Simulation summary

compound & space group & system & method & remark & result & experiment \\
\hline
Pb$_2$InLiO$_6$ & R3, rhombohedral & Hg$_{\mathrm{In}}$, 1/4 substitution & DFT-r2SCAN & - & total spin magnetic moment of the cell 1 μB; max. atomic spin moment m$_s$ 0.171 μB & - \\
AuIrBa$_2$Ge & P4/nmm, tetragonal & - & DFT-PBEsol & - & volume 30 Å3/atom & - \\
ThOHCl & R-3m & neutral Cl vacancy, 32-atom cell, from the pure elements & optPBE-vdW & - & formation enthalpy 4.4 eV & - \\
ScBa$_2$O$_4$ & I4/mmm, tetragonal & (100) surface, 4.1 Å slab & HSE03 & doubtful: it includes the strain energy of another functional's geometry & surface energy σ 0.7 J m-2 & - \\
K2LiInAs2 & Cmce & (110) surface, 9.9 Å film & DFT-r2SCAN & - & surface energy σ 0.5 J m-2 & - \\
Mo$_3$TaSe$_6$Te$_2$ & P3m1, trigonal & Cl$_{\mathrm{Se}}$ (site 1 of 6), 1/18 substitution & rVV10 & doubtful & N(E) within ~0.4 eV of E$_F$ 0.476 states/eV per atom; total spin magnetic moment of the cell 0.000 μB & - \\
MnCu$_2$AgSe$_4$ & I$\bar{4}$2m, tetragonal & Pb$_{\mathrm{Ag}}$, 1/4 substitution & DFT-HSE06 & - & total spin magnetic moment of the cell 10.5 μB; max. atomic spin moment m$_s$ 3.926 μB & - \\
HfPdCuIn & F-43m & (110) surface, 6.8 Å film & DFT-PBEsol & - & N(E) within ~0.2 eV of E$_F$ 0.756 states/eV per atom & - \\
Te$_2$As$_2$S & R$\bar{3}$m, rhombohedral & free-standing 2D crystal, thickness 1 layer & DFT (LDA) & - & harmonic mean of the directional hole effective masses 0.364 m₀ & - \\
Zr$_8$C$_3$N$_2$ & C2/m, monoclinic & - & DFT-r2SCAN & - & a-axis length 11.43 Å; b-axis lattice constant 6.596 Å; lattice parameter c 5.746 Å & - \\
Ag$_2$S$_3$ & Fdd2, orthorhombic & (010) surface, 12.3 Å slab & r²SCAN+D3(BJ)-ATM & - & calculated minimum direct band gap 1.676 eV & - \\
In$_4$PdY$_5$ & P4/mmm, tetragonal & - & DFT-r2SCAN & - & calculated bandgap 0.0 eV & - \\
Mn2CoZn & F-43m & (110) surface, 4.0 Å film & DFT-HSE06 & - & magnetic moment 2.6 μB per atom & - \\
Cu$_2$AgO$_4$ & C2/c, monoclinic & Cd$_{\mathrm{Cu}}$, 1/8 substitution & HISS+SOC & - & N(E) within ~0.4 eV of E$_F$ 0.222 states/eV per atom & - \\
MgB2GeO6 & R-3 & - & optPBE-vdW & doubtful: it includes the strain energy of another functional's geometry & formation energy -2.5 eV/atom & - \\
ZrHf$_3$S$_7$Se & Pm, monoclinic & Nb$_{\mathrm{Hf}}$ (site 2 of 3), 1/6 substitution & HSE06+D3(BJ) & doubtful: it includes the strain energy of another functional's geometry & substitution energy E$_{sub}$ 2.7 eV & - \\
Pt$_2$Ru$_3$La$_8$ & P$\bar{1}$, triclinic & neutral La$_{\mathrm{Ru}}$ (7-fold site), 26 atoms/cell & optB88-vdW & - & N(E) within ~0.4 eV of E$_F$ 0.895 states/eV per atom & - \\
Ni$_8$Co$_3$Fe & P$\bar{3}$1m, trigonal & Au$_{\mathrm{Ni}}$ (next to 3 Fe and 9 Ni), 1/24 substitution & DFT-PBEsol & doubtful & total spin magnetic moment of the cell 37.61 μB & - \\
Al$_4$AgMgBa$_2$ & C2/m, monoclinic & - & DFT-HSE06 & - & calculated bandgap 0.0 eV & - \\
Ga$_2$CuInO$_4$ & P$\bar{6}$m2, hexagonal & - & DFT-PBEsol & - & formation energy -1.5 eV/atom & - \\
SnZn$_3$Y$_4$ & R$\bar{3}$m, rhombohedral & (10$\bar{1}$0) surface, 4.4 Å slab & DFT-r2SCAN & - & surface energy σ 1.2 J m-2 & - \\
γ-palladium dichloride & P2$_1$/c, monoclinic & - & rVV10 & - & a-axis length 5.440 Å; b-axis lattice constant 3.973 Å; lattice parameter c 6.553 Å; ρ 4.359 g/cc; average nearest-neighbor distance 2.350 Å; interaxial angle β in the conventional cell 107.4 ° & PdCl2 (phase not stated): density = 4 g/cm³ (291 K) \\
SnAg$_7$Au$_3$ & P3m1, trigonal & neutral O$_{\mathrm{i}}$, 33 atoms/cell & DFT-HSE06 & - & N(E) within ~0.4 eV of E$_F$ 0.240 states/eV per atom & - \\
Nb$_2$AlScO$_8$ & Cm, monoclinic & neutral Nb$_{\mathrm{i}}$, 36 atoms/cell & DFT-HSE06 & doubtful: the cell isn't fully relaxed & calculated largest spacing between adjacent energy levels near the Fermi level 3.154 eV; calculated energy gap between occupied and unoccupied states 1.328 eV; total spin magnetic moment of the cell 3 μB; max. atomic spin moment m$_s$ 0.681 μB & - \\